Within r2SCAN+DMFT at 600 K with a fixed double counting, beta-manganese monoboride is found to have a resistivity's change with a tenth of the assumed scattering rate of 14 % and a paramagnet's electronic thermal conductivity at 600 K by DMFT of 14.6 W/(m K).